{"formula": "Al2SSe", "case": "sheet", "xc": "DFT (PBE)", "remark": "doubtful", "conduction band minimum below the vacuum level [eV]": 3.35}
{"formula": "CK (100) surface", "sg": "Immm", "case": "11.7 Å film", "xc": "HSE03", "conduction band minimum below the vacuum level [eV]": 0.95}
{"formula": "KTiPBr", "sg": "R3m", "case": "(11-20) surface, 3.8 Å film", "xc": "DFT (PBEsol)", "conduction band minimum below the vacuum level [eV]": 2.84}
{"formula": "monoclinic hafnium oxide (010) surface", "case": "7.7 Å film", "lab value": "HfO2 (phase not stated): electron affinity = 2.7 eV", "xc": "RPBE", "conduction band minimum below the vacuum level [eV]": 1.16}
{"formula": "GeSi3Sn2 (100) surface", "sg": "Imm2", "case": "8.2 Å film, hydrogen-capped", "xc": "DFT (PBEsol)", "conduction band minimum below the vacuum level [eV]": 3.63}
{"formula": "rhombohedral indium oxide (0001) surface", "case": "4.9 Å film", "lab value": "In2O3 (Ia-3): electron affinity = 4.5 eV", "xc": "DFT (PBE)", "conduction band minimum below the vacuum level [eV]": 4.38}
{"formula": "BiGe2Sb3Te8", "sg": "Cm", "case": "sheet, 1 layer", "xc": "optB88-vdW", "remark": "doubtful", "conduction band minimum below the vacuum level [eV]": 4.23}
{"formula": "sodium carbide (NaC)", "sg": "I41/acd", "case": "(110) facet, 7.2 Å film", "xc": "DFT (PBE)", "conduction band minimum below the vacuum level [eV]": 1.55}
{"formula": "Na6SbBi", "sg": "P-6m2", "case": "(11-20) surface, 13.6 Å film", "xc": "r2SCAN meta-GGA", "conduction band minimum below the vacuum level [eV]": 3.25}
{"formula": "InSbSe3", "sg": "R3m", "case": "sheet, 2 layers", "xc": "DFT-LDA", "remark": "doubtful", "conduction band minimum below the vacuum level [eV]": 5.47}
{"formula": "InGa3Se4", "case": "sheet", "xc": "DFT (PBEsol)", "remark": "doubtful", "conduction band minimum below the vacuum level [eV]": 4.08}
{"formula": "wurtzite aluminum phosphide (10-10) surface", "sg": "P63mc", "case": "6.6 Å film", "xc": "DFT-LDA", "conduction band minimum below the vacuum level [eV]": 4.18}
{"formula": "ZrOS", "sg": "P213", "case": "(001) surface, 8.5 Å film", "xc": "DFT (PBEsol)", "conduction band minimum below the vacuum level [eV]": 2.90}
{"formula": "gallium phosphide (GaP)", "case": "(110) facet, 3.8 Å film", "lab value": "electron affinity = 3.45 eV (single crystal, (110) face, cleaved surface, approximate preliminary value, photoemission)", "xc": "r2SCAN meta-GGA", "conduction band minimum below the vacuum level [eV]": 3.69}
{"formula": "Cd2ZnSSe2", "sg": "I-4m2", "case": "(100) surface, 4.2 Å film", "xc": "HSE06@PBE", "conduction band minimum below the vacuum level [eV]": 3.46}
{"formula": "h-magnesium oxide (10-10) surface", "case": "12.2 Å film", "lab value": "MgO (Fm-3m): electron affinity = 1 eV", "xc": "HSE06 hybrid DFT", "conduction band minimum below the vacuum level [eV]": 1.89}